At the PBEsol-1/2 level, tetragonal As4 Be1 Si2 Zn1 (space group I-4) shows a direct–fundamental bandgap difference ΔEg (PBEsol-1/2) of 0.24 eV.